clean (0001) surface of ruthenium, reaction EtSH → SEt* + H* (by S-H scission; EtSH = ethanethiol), surface cell area 1.01 nm² by r2SCAN+rVV10 => d_TS(S–H) of the bond cleaved in the reaction 1.42 angstrom, lower bound on ν_imag of the transition state 107 cm^-1, zero-point energy of the transition state less that of the separated reactants -0.01 eV